DFT results

monoclinic Ge1 Si3 Ta1 Ti1 in C2, monoclinic, (100)-oriented surface, film thickness 6.3 Å by MACE-MPA-0 (machine-learned potential) -> E_surf 1.76 J/m²
TaGe2 in P6222, (0001) surface, 9.0 Å film by PBEsol -> E_surf 2.03 J/m²